compound, symmetry, system, functional, result
RbKCa2F6, "Fm-3m, cubic", +2% uniaxial strain along [001], WC, energy relative to the unstrained structure 2.453 meV per atom; uniaxial tensile stress (negative in compression) 2.202 GPa
andalusite (Al2SiO5), -, -2.25% biaxial strain in the (001) plane, MACE-MPA-0 (machine-learned potential), energy relative to the unstrained structure 9.120 meV per atom; half-trace of the in-plane stress tensor (compression negative) -6.048 GPa